Simulation summary

[HSE06] Cl6MnTlV (space group P312), (11-20) slab, 12.6 Å slab: ionisation energy = 7.55 eV